Formula & Symmetry & System & Functional & Isotropic ¹³C hyperfine coupling constant [MHz] & Anisotropic ¹³C HFC A$_{aniso}$ (A∥ = A$_{iso}$ + 2A_aniso) [MHz] & Voronoi atomic spin population ρ [electrons] & Local s-channel spin population (PAW-sphere projection) [electrons] & Integrated p spin density inside the atomic PAW sphere [electrons] \\
\hline
4H-silicon carbide & - & defect pair of a C vacancy and a vanadium atom occupying a Si lattice site, 4H polytype, charge +2, spin 1/2, on the hexagonal site of C and the quasi-cubic site of Si, about Cs symmetry, nucleus: C with 3 Si at 1.88 to 1.90 Å and 1 V at 1.93 Å, 1.93 Å from the atom with the most spin, mean of 2 alike & hybrid DFT (HSE06) & -20.9 & -2.55 & -0.046 & -0.004 & -0.033 \\
C & Fd-3m & Ge on C's site next to Mg on C's site, charge +1, spin 1/2, about Cs symmetry, nucleus: C with 3 C at 1.47 to 1.60 Å and 1 Mg at 1.86 Å, with the most spin & hybrid DFT (HSE06) & 67.9 & 42.8 & 0.353 & 0.017 & 0.231 \\